Simulation summary

alpha-Al2O3 (R-3c), Ga on Al's site next to Y on Al's site, charge -2 by DFT-r2SCAN => avg. Bader charge (3 O sites, 2.0 Å from defect center) -1.60 e, avg. Bader charge (3 O sites, 2.7 Å from defect center) -1.61 e, avg. Bader charge (3 Al sites, 2.9 Å from defect center) 2.52 e, avg. Bader charge (3 Al sites, 3.1 Å from defect center) 2.51 e, avg. Bader charge (3 O sites, 3.1 Å from defect center) -1.64 e